DFT results

With r2SCAN+rVV10, we obtain for CuI (space group Cmcm) a hole mass in the heaviest direction of 4.29 mₑ, a holes' distance to the next band at their edge of 0.98 eV, an electrons' least distance to the next band, among the states near their edge of 0.34 eV and a holes' least distance to the next band, among the states near their edge of 0.70 eV. In the lab, CuI (γ, F-43m) shows a hole mass of 1.4 m_e.

With r2SCAN, we obtain for AlCuAu2 (space group Fm-3m) a width of the hyperbolic range of photon energy of 0.00 eV, a chroma C* of 10, a lightness L* of 79, a redness a* of 10, a yellowness b* of 1 and a least plasma energy over polarisations of 9.13 eV.

Calculations on SrAs (space group P6_3/mmc) with r2SCAN yield a formation energy of -1.27 eV per atom.

With r2SCAN, we obtain for BiSe2 (space group C2/m) a density of 6.59 g/cm³, an energy above competing phases of 32 meV/atom and a cohesive energy of 2.77 eV/atom.